DFT results

FeCoNi3 (R3m), (11-20) surface, 8.6 Å film | GGA-PBEsol | magnetic moment 1.3 μB per atom
Al2 Au2 U1 (Cmme) | PBEsol+SOC (remark: not the ground state) | magnetic moment 0.4 μB per atom
Ti5MnIr6 (P2/m) | GGA-PBEsol (remark: not the ground state) | magnetic moment 0.3 μB per atom
FeBi2HfO6 (P21/c), (010) surface, 12.0 Å film | AM05 | magnetic moment 0.4 μB per atom
CoSb2O6 (P-31m), (10-10) surface, 9.0 Å film | r²SCAN (remark: not the ground state) | magnetic moment 0.3 μB per atom
Co1 Cu7 (P21/m), (010) surface, d_slab = 6.2 Å | r²SCAN | magnetic moment 0.2 μB per atom
F6 In1 Mn1 V1 (P312), (11-20) surface, d_slab = 5.5 Å | GGA-PBEsol | magnetic moment 0.8 μB per atom
F6 Ni1 Rh1 (R-3), (10-10) surface, d_slab = 5.7 Å | r²SCAN | magnetic moment 0.4 μB per atom
La2MnNiO6 (P21/c), (010) surface, 8.1 Å film | GGA-PBEsol | magnetic moment 0.5 μB per atom
Co2 Pd1 (P-62m), (10-10) surface, d_slab = 11.7 Å | r²SCAN | magnetic moment 1.4 μB per atom
Ca1 Co1 F4 (I41/a), (001) surface, d_slab = 8.2 Å | r²SCAN | magnetic moment 0.5 μB per atom
Ge2 Ni1 Pr1 (Cmcm), (001) surface, d_slab = 4.2 Å | optPBE-vdW | magnetic moment 0.6 μB per atom